First-principles data

We ran LC-ωPBE-D3(BJ)/SMD//B3LYP-D4 on the Ge–O bond-breaking reaction Ge(OH)F2-OSiH3 + F⁻ in water (SiGe oxide cluster model) (3 further explicit waters, etchant at 1 mol/L, associative path) (remark: this method missed its lab check; in ωB97M-V/SMD it lies below a neighboring minimum, so is no barrier from that side) and found that its free energy of the hydrogen-transfer transition state TS2 with respect to the isolated reactants at 25 °C is -9.7 kJ/mol and its ΔG(isolated reactants → H-transfer TS4) at 25 °C is -0.6 kJ/mol.
We ran r2SCAN+rVV10 on the band of the O-H stretch of hydrogen-bonded OH bonded to Si (the 3rd highest in wavenumber of 4 such; one mode per cell) at the reacting site before the step Si-O-H* + HfCl4 → Si-O-HfCl3* + HCl (earlier: SiCl4 binds at O-H and loses Cl as HCl, then H2O replaces the grafted group's Cl with OH, releasing HCl (three times)) on α-cristobalite SiO2(101) with 4.9 single silanols per nm² (1.6 nm² cell) (remark: not checked against measurements) and found that its per-cell infrared absorption intensity for light polarized normal to the surface is 83 km/mol.